{"compound": "SrZrN2", "space_group": "R-3m", "method": "GGA-PBE", "ρ [g/cm^3]": 5.84, "E_coh per atom [eV/atom]": 5.90}
{"compound": "Fe₉Rh₇", "space_group": "Pm3̄m", "method": "r²SCAN", "ρ [g/cm^3]": 9.59, "decomposition energy ΔE_d (compound minus competing phases) [meV/atom]": -2, "E_coh per atom [eV/atom]": 5.23, "Fermi-level density of states [per eV per atom]": 0.61}
{"compound": "CeRu5Al4", "space_group": "C2/m", "system": "no spin", "method": "r²SCAN", "ρ [g/cm^3]": 8.62, "E_coh per atom [eV/atom]": 5.59, "Fermi-level density of states [per eV per atom]": 0.501}
{"compound": "CoZrBr₆", "space_group": "P3̄1c", "method": "r2SCAN+U", "ρ [g/cm^3]": 4.20, "decomposition energy ΔE_d (compound minus competing phases) [meV/atom]": 4}
{"compound": "Li₃Mn₂GeP", "space_group": "P4mm", "method": "r²SCAN", "ρ [g/cm^3]": 3.64, "decomposition energy ΔE_d (compound minus competing phases) [meV/atom]": 10, "E_coh per atom [eV/atom]": 3.16}
{"compound": "KCoN", "space_group": "P4₂/mmc", "method": "r²SCAN", "ρ [g/cm^3]": 3.26, "E_coh per atom [eV/atom]": 3.39}
{"compound": "Be₂Al₃B₄", "space_group": "P3̄m1", "method": "r²SCAN", "ρ [g/cm^3]": 2.86, "decomposition energy ΔE_d (compound minus competing phases) [meV/atom]": 214, "E_coh per atom [eV/atom]": 4.66, "Fermi-level density of states [per eV per atom]": 0.10}
{"compound": "RuGe₄P₄", "space_group": "P1", "method": "r²SCAN", "ρ [g/cm^3]": 5.24, "decomposition energy ΔE_d (compound minus competing phases) [meV/atom]": 34, "E_coh per atom [eV/atom]": 4.19}
{"compound": "RbAuTiTe₃", "space_group": "P2₁/m", "method": "r2SCAN+rVV10", "ρ [g/cm^3]": 6.64, "decomposition energy ΔE_d (compound minus competing phases) [meV/atom]": 15, "E_coh per atom [eV/atom]": 3.62}
{"compound": "B1 lithium fluoride", "method": "GGA-PBEsol", "ρ [g/cm^3]": 2.68, "experimental value": "density 2.64 g/cm³ (NaCl type)"}
{"compound": "LuSe2", "space_group": "P4/nmm", "method": "r²SCAN", "ρ [g/cm^3]": 8.38, "decomposition energy ΔE_d (compound minus competing phases) [meV/atom]": 111, "E_coh per atom [eV/atom]": 4.76, "Fermi-level density of states [per eV per atom]": 0.13}
{"compound": "BaPbF₄", "space_group": "P4/mmm", "method": "r²SCAN", "ρ [g/cm^3]": 6.29, "decomposition energy ΔE_d (compound minus competing phases) [meV/atom]": 7, "E_coh per atom [eV/atom]": 4.76}
{"compound": "Tl₂PtS₂", "space_group": "Immm", "method": "r2SCAN+rVV10", "ρ [g/cm^3]": 9.29, "decomposition energy ΔE_d (compound minus competing phases) [meV/atom]": 28, "E_coh per atom [eV/atom]": 3.84}
{"compound": "K₂Ag₄Se₃", "space_group": "P4̄m2", "method": "GGA-PBE", "ρ [g/cm^3]": 3.08, "E_coh per atom [eV/atom]": 2.64}
{"compound": "mullite-type YMn₂O₅", "method": "r2SCAN+U", "ρ [g/cm^3]": 5.28, "decomposition energy ΔE_d (compound minus competing phases) [meV/atom]": -49}
{"compound": "ZrCl₃ (zirconium(III) chloride)", "space_group": "R3̄c", "method": "r2SCAN+rVV10", "ρ [g/cm^3]": 3.30, "decomposition energy ΔE_d (compound minus competing phases) [meV/atom]": 110, "E_coh per atom [eV/atom]": 4.48, "Fermi-level density of states [per eV per atom]": 0.27, "experimental value": "ZrCl3 (phase not stated): density 3 g/cm³ (291 K)"}
{"compound": "Cs₂NiFeO₄", "space_group": "Cmc2₁", "method": "r2SCAN+U", "ρ [g/cm^3]": 4.77, "decomposition energy ΔE_d (compound minus competing phases) [meV/atom]": 32}
{"compound": "Mn2Ir2Al", "space_group": "I4/mmm", "method": "r²SCAN", "ρ [g/cm^3]": 12.46, "E_coh per atom [eV/atom]": 5.50, "Fermi-level density of states [per eV per atom]": 0.24}
{"compound": "U4Os7Ge6", "space_group": "Im-3m", "method": "r²SCAN", "ρ [g/cm^3]": 15.52, "decomposition energy ΔE_d (compound minus competing phases) [meV/atom]": -110, "E_coh per atom [eV/atom]": 6.43, "Fermi-level density of states [per eV per atom]": 1.08}
{"compound": "TlOF", "space_group": "Fddd", "method": "r²SCAN", "ρ [g/cm^3]": 9.81, "E_coh per atom [eV/atom]": 3.29, "experimental value": "TlOF (cubic, I213): density 9.9 g/cm³"}
{"compound": "AgTaS₃", "space_group": "Cmcm", "method": "r2SCAN+rVV10", "ρ [g/cm^3]": 6.97, "decomposition energy ΔE_d (compound minus competing phases) [meV/atom]": -31, "E_coh per atom [eV/atom]": 4.96, "experimental value": "AgTaS3 (phase not stated): density 6.82 g/cm³ (orthorhombic, layered)"}
{"compound": "LiCoSeS", "space_group": "I2₁2₁2₁", "method": "r²SCAN", "ρ [g/cm^3]": 3.63, "E_coh per atom [eV/atom]": 3.61, "Fermi-level density of states [per eV per atom]": 0.731}
{"compound": "RhCd₂", "space_group": "P4/mmm", "method": "r²SCAN", "ρ [g/cm^3]": 8.76, "decomposition energy ΔE_d (compound minus competing phases) [meV/atom]": -65, "Fermi-level density of states [per eV per atom]": 0.30}
{"compound": "NaCaMgPt₂", "space_group": "Imm2", "method": "r²SCAN", "ρ [g/cm^3]": 7.50, "decomposition energy ΔE_d (compound minus competing phases) [meV/atom]": 75, "E_coh per atom [eV/atom]": 3.93, "Fermi-level density of states [per eV per atom]": 0.30}
{"compound": "HgZnSiS₄", "space_group": "I4̄", "method": "r2SCAN+rVV10", "ρ [g/cm^3]": 4.51, "decomposition energy ΔE_d (compound minus competing phases) [meV/atom]": 6, "E_coh per atom [eV/atom]": 3.46}
{"compound": "TlCuThTe₃", "space_group": "Cmcm", "method": "r2SCAN+rVV10", "ρ [g/cm^3]": 7.69, "decomposition energy ΔE_d (compound minus competing phases) [meV/atom]": -10, "E_coh per atom [eV/atom]": 4.26}
{"compound": "LiZnSb (lithium zinc antimonide)", "space_group": "F4̄3m", "method": "r2SCAN+rVV10", "ρ [g/cm^3]": 5.35, "decomposition energy ΔE_d (compound minus competing phases) [meV/atom]": -54, "E_coh per atom [eV/atom]": 2.47, "experimental value": "LiZnSb (GaGeLi type, P63mc): density 5.222 g/cm³"}
{"compound": "H5O2Cl", "space_group": "P2/m", "method": "optB86b-vdW", "ρ [g/cm^3]": 1.32, "experimental value": "H5O2Cl (solid, P21/c): density 1.46 g/cm³"}
{"compound": "BaHfSe3", "space_group": "Pnma", "method": "r2SCAN+rVV10", "ρ [g/cm^3]": 6.79, "decomposition energy ΔE_d (compound minus competing phases) [meV/atom]": -33, "E_coh per atom [eV/atom]": 5.35}
{"compound": "MnSnF₈", "space_group": "Cmmm", "method": "r2SCAN+rVV10", "ρ [g/cm^3]": 4.62, "decomposition energy ΔE_d (compound minus competing phases) [meV/atom]": 38, "E_coh per atom [eV/atom]": 4.00, "experimental value": "MnSnF8 (phase not stated): density 4.21 g/cm³ (powder, pycnometry)"}
{"compound": "K2TeI6", "space_group": "Fm-3m", "method": "r²SCAN", "ρ [g/cm^3]": 4.00, "decomposition energy ΔE_d (compound minus competing phases) [meV/atom]": 37, "E_coh per atom [eV/atom]": 2.11}
{"compound": "KCrO₂ (potassium chromite)", "space_group": "R3̄m", "method": "r²SCAN", "ρ [g/cm^3]": 4.28, "decomposition energy ΔE_d (compound minus competing phases) [meV/atom]": -55, "E_coh per atom [eV/atom]": 4.65}